HSE06 hybrid DFT predicts that the Ca_Al–Si_Al complex in sapphire (Al2O3) (charge -1, spin 1/2, about C1 symmetry, nucleus: O with 3 Al at 1.80 to 1.94 Å, 2.36 Å from the atom with the most spin) (remark: this charge is never the stable one) has a net p spin on the atom (in its PAW sphere) of 0.053 electrons.